## electron-induced heterolytic cleavage IrI4 → IrI3⁺ + I⁻ in the gas phase
B2GP-PLYP-D3(BJ)//ωB97X-D3(BJ) results
remark: not checked against measurements; a ground state's spin is unsure
reaction threshold energy from thermochemistry at 0 K: 7.16 eV

## the gas-phase ligand exchange TiCl4 + SiH2Cl2 → TiHCl3 + SiHCl3
ωB97X-D3(BJ) results
entropy of reaction at 298 K and 1 bar: 11.8 J/(mol K)
ΔZPVE from reactants to products: -3.9 kJ/mol

## gaseous Ru(C2H4)(CO)3, name: tricarbonyl(ethylene)ruthenium
binary-encounter-Bethe (BEB) theory on Hartree-Fock orbitals with an ωB97M-V threshold results
remark: not checked against measurements; Hartree-Fock's electronic state may differ from DFT's
rate coefficient for ionization by electron impact (Maxwell–Boltzmann distribution, k_BT_e = 2 eV): 5.6e-16 m³/s
rate coefficient for ionization by electron impact (Maxwell–Boltzmann distribution, k_BT_e = 3 eV): 3.6e-15 m³/s
rate coefficient for ionization by electron impact (Maxwell–Boltzmann distribution, k_BT_e = 5 eV): 2.1e-14 m³/s
rate coefficient for ionization by electron impact (Maxwell–Boltzmann distribution, k_BT_e = 10 eV): 1.1e-13 m³/s

## W at the Σ3 STGB (boundary plane (111), tilt axis [1-10]) in bcc Mo, replacing Mo, 2.91 solute atoms per nm²
DFT (r2SCAN) results
remark: the solute's site lies off the boundary plane
minimum W-Mo distance: 2.73 Å
W solute Bader net charge: -0.12 e
expansion normal to the boundary relative to the clean boundary: 0.00 Å

## Al on Ni's site in amorphous Ni60Nb40, mean over sites
DFT (r2SCAN) results
remark: not checked against measurements; a learned potential made the glass; only 1 site gave a value; sites were chosen for an easy hop of the host's atom
binding energy of the solute–V_Ni pair at neighbouring sites (positive = bound): 0.01 eV
barrier to jump into a neighbouring Ni vacancy: 0.10 eV

## the aqueous equilibrium [Co(H2O)6]²⁺ + C5H10NO2S⁻ ⇌ [Co(C5H10NO2S)(H2O)3]⁺ + 3 H2O, ligand, in any protonation state: L-methioninate
ωB97M-V/C-PCM//B3LYP-D4 with no outer waters results
remark: the same calculation in ωB97M-V/SMD missed its lab check
log K for binding at 25 °C: 19.4

## cation-substituted wurtzite AlN with 12.5 Mg and 12.5 Zr atoms per 100 cation sites and all dopants in every other cation layer perpendicular to the c axis, fully relaxed Al36Mg6Zr6N48 supercell
r2SCAN+rVV10 results
ρ: 3.603 g/cm3
ω_eff,⊥ of the polar phonons (⊥ c): 612 cm^-1
c-axis effective polar phonon wavenumber: 546 cm^-1

## 4H-SiC in P63mc, As on Si's site next to a vacancy of Si, 4H polytype, charge -1, spin 1, on the quasi-cubic site of Si and the quasi-cubic site of Si, about C1 symmetry, nucleus: Si with 4 C at 1.84 to 1.90 Å, 1.84 Å from the atom with the most spin
DD-PBE0 on HSE06 geometries results
net spin within the atom's Voronoi cell: 0.018 electrons

## Si, interstitial Rh atom (Rh_i), total spin moment of 1 μB in the 0 charge state and 0 μB in the -1 charge state
r2SCAN + one-dimensional multiphonon theory with HSE06 coupling results
remark: from an extrapolated curve; other routes probably dominate; such values missed their lab check badly, and real capture can be far faster
direct MPE hole capture cross section at 300 K (initial charge -1): 3.3e-15 cm²

## amorphous mixed oxide of indium, gallium and zinc in the atomic proportions 2:1:2, O atom (bonded to 1 Ga and 2 Zn; 3.53 Å from the defect) at an O vacancy (charge 0; the missing O was bonded to 1 In, 1 Ga and 2 Zn; nearest metals Zn at 1.5 Å, Ga at 1.7 Å, In at 1.9 Å, Zn at 2.6 Å and Zn at 3.6 Å)
DFT (r2SCAN) results
remark: such values missed their lab check; a learned potential made the glass
¹⁷O NMR quadrupolar coupling parameter C_Q: 4.33 MHz
quadrupole asymmetry parameter η: 0.66

## SiH4 adsorbed on α-cristobalite SiO2(101) with 4.9 Cl per nm², coverage 0.61 per nm², intact
HSE06-D3//r2SCAN+rVV10 results
remark: not checked against measurements
adsorption energy, defined as E(adsorbate/surface) − E(surface) − E(free adsorbate): -0.28 eV

## gas-phase reaction [WH5]2 → 2 WH5
a collision-limit estimate on PBE0-D3(BJ) results
remark: not checked against measurements
upper limit of log10 k∞ (k∞ in s⁻¹) at 200 °C: -21.8
upper limit of log10 k∞ (k∞ in s⁻¹) at 300 °C: -14.7
upper limit of log10 k∞ (k∞ in s⁻¹) at 400 °C: -9.6